DFT results

Within transition-state theory on rev-vdW-DF2//r²SCAN+rVV10 (no better than guessing on published processes), the initial uptake of MoCl5 after the inhibitor ethanol (100 Pa; a layer with a one-molecule gap in each cell wherever it stays) on bare Mo(110) vs. the (0001) face of β-Si₃N₄ with 6.0 OH and 6.0 NH per nm² (gas-phase precursor at a pressure of 10 Pa) (remark: this method missed its lab check on sticking probabilities; first steps on ideal surfaces, not a film's selectivity; the slab has a lower form; this approach missed its lab check on selectivity; uptake on Mo(110) is rough; uptake on hydroxylated Si3N4 may be too high) is found to have a log₁₀(r(Mo(110))/r(hydroxylated Si₃N₄)), T = 250 °C of 6.5, a log₁₀(r(Mo(110))/r(hydroxylated Si₃N₄)), T = 400 °C of 6.0 and a log₁₀(r(Mo(110))/r(hydroxylated Si₃N₄)), T = 550 °C of 5.7.